Crystal & Space group & Method & Result \\
\hline
Sm4(HO2)(SeO3)4(OH)3·4H2O & P1 & r2SCAN+rVV10 & hole self-trapping energy 1.27 eV; depth of the self-trapped hole's level 2.86 eV \\
β-Ga$_2$Se$_3$ & Cc, monoclinic & derived from HSE06, and from the study of doping limits (r2SCAN+rVV10, against HSE06's band edges) & span between the two doping limits 2.14 eV \\
CuPd(HCO3)(NO3)3 & P-1 & r2SCAN+U+rVV10 & volume 11.5 Å³ per atom \\
CaN$_8$ & Im$\bar{3}$m, cubic & r2SCAN & volume 19.1 Å³ per atom \\